zinc-blende InP (F-43m), As on In's site, neutral | r²SCAN + T-matrix and Boltzmann transport (remark: this method missed its lab check) | lattice thermal conductivity (LTC) with 1 × 10^17 defects/cm^3 at room temperature 62.6 W/mK | κ_lat(300 K) at a defect concentration of 1×10¹⁸ cm⁻³ 54.0 W/mK | phonon thermal conductivity at room temperature and a defect density of 1 × 10¹⁹ cm⁻³ 35.1 W/mK | κ_ph (T = 300 K, N_def = 1 × 10²⁰ cm⁻³) 16.5 W/mK | lattice thermal conductivity at room temperature for a defect concentration of 1 × 10²¹ cm⁻³ 5.62 W/mK
gas-phase reaction CH3Br → CH2Br + H | ωB97M(2)//PBE0-D3(BJ) | BDE_298 422.5 kJ/mol